DFT results

beta-silver monoiodide [P6$_{3}$mc]; DFT (r2SCAN); magnetization M: 0.0 μB per atom
rhombohedral MgNi(CO$_{3}$)$_{2}$ [R$\bar{3}$]; DFT (r2SCAN); ρ$_{calc}$: 3.71 g cm⁻³; decomposition energy (negative if stable): 1 meV per atom; E$_{coh}$: 5.67 eV atom⁻¹
monoclinic CsTl$_{4}$F$_{5}$ [C2/m]; DFT (r2SCAN); ρ$_{calc}$: 7.03 g cm⁻³; E$_{coh}$: 3.38 eV atom⁻¹
trigonal Zr$_{3}$N$_{2}$Se$_{2}$Br$_{2}$ [P$\bar{3}$m1]; DFT (r2SCAN); r2SCAN-calculated ε$_{inf}$: 7.77
monoclinic sodium bismuth disulfide (NaBiS$_{2}$) [C2/c], no spin; DFT-PBE; cell volume per atom: 25 Å^3/atom
K4IrO4 [C2/m]; DFT (r2SCAN); ρ$_{calc}$: 4.02 g cm⁻³; decomposition energy (negative if stable): -93 meV per atom; E$_{coh}$: 3.83 eV atom⁻¹
corundum-type dititanium trioxide [R$\bar{3}$c], no spin; r2SCAN+U; enthalpy of formation: -3.1 eV atom⁻¹; vs experimental value: Ti2O3 (α, R-3c): formation enthalpy -1520 kJ/mol (298 K)
cubic Nb$_{4}$Fe$_{7}$Ge$_{6}$ [Im$\bar{3}$m]; DFT-PBEsol; cell volume per atom: 13 Å^3/atom